Computed values

| Formula | Space group | observed | Theory | Result |
|---|---|---|---|---|
| Co2KF7 | C2/m | - | r²SCAN+U | density ρ 3.86 g/cm^3; energy relative to the most stable decomposition products 48 meV per atom |
| CsI | P63/mmc | CsI (Pm-3m): density = 4.51 g/cm³ (298 K, unactivated); CsI (bcc, Pm-3m): cohesive energy = 2.67 eV per atom | DFT (PBE) | density ρ 2.88 g/cm^3; cohesive energy 2.55 eV per atom |
| Cs2AuSbCl6 | Fm-3m | - | r²SCAN+rVV10 | density ρ 4.44 g/cm^3; energy relative to the most stable decomposition products 87 meV per atom; cohesive energy 3.05 eV per atom |
| Mo2NbRbTe3 | P21/m | - | r2SCAN meta-GGA | density ρ 6.06 g/cm^3; energy relative to the most stable decomposition products 10 meV per atom; cohesive energy 4.22 eV per atom |
| La3CoSb4Te2 | P4/nmm | - | r2SCAN meta-GGA | density ρ 7.01 g/cm^3; energy relative to the most stable decomposition products 38 meV per atom; cohesive energy 4.30 eV per atom; total density of states (TDOS) at E_F 0.25 per eV per atom |
| VKBr2F | Pnma | - | r2SCAN meta-GGA | density ρ 3.51 g/cm^3; energy relative to the most stable decomposition products 43 meV per atom; cohesive energy 3.87 eV per atom |
| UPt2 | I4/mmm | - | r2SCAN meta-GGA | density ρ 17.65 g/cm^3; cohesive energy 6.57 eV per atom; total density of states (TDOS) at E_F 0.557 per eV per atom |
| Mn2K3P2F | P4/nmm | - | r2SCAN meta-GGA | density ρ 2.85 g/cm^3; energy relative to the most stable decomposition products 24 meV per atom; cohesive energy 3.31 eV per atom |
| boron subarsenide (B6As) | - | density = 3.58 g/cm³ (rhombohedral) | r2SCAN meta-GGA | density ρ 3.59 g/cm^3; cohesive energy 5.93 eV per atom |
| SrSnSe2 | P21/c | - | r²SCAN+rVV10 | density ρ 5.16 g/cm^3; energy relative to the most stable decomposition products 9 meV per atom; cohesive energy 4.13 eV per atom |
| Ru3NbB | Pm-3m | - | DFT (PBE) | density ρ 10.02 g/cm^3; energy relative to the most stable decomposition products 88 meV per atom; cohesive energy 6.97 eV per atom; total density of states (TDOS) at E_F 0.30 per eV per atom |
| AuRbCl3 | I4/mmm | - | r²SCAN+D3 | density ρ 4.57 g/cm^3; energy relative to the most stable decomposition products 2 meV per atom |
| MnBaNa3O5 | P1 | - | r2SCAN meta-GGA | density ρ 4.03 g/cm^3; cohesive energy 4.22 eV per atom |
| Sc2Mn3Rh | Cmcm | - | r2SCAN meta-GGA | density ρ 6.00 g/cm^3; energy relative to the most stable decomposition products 19 meV per atom; cohesive energy 4.28 eV per atom; total density of states (TDOS) at E_F 0.77 per eV per atom |
| MoTl2O4 | C2 | - | r2SCAN meta-GGA | density ρ 6.91 g/cm^3; energy relative to the most stable decomposition products -85 meV per atom; cohesive energy 4.70 eV per atom |
| ReZrP | Pnma | - | DFT (PBE) | density ρ 10.78 g/cm^3; energy relative to the most stable decomposition products 117 meV per atom; cohesive energy 6.67 eV per atom; total density of states (TDOS) at E_F 0.54 per eV per atom |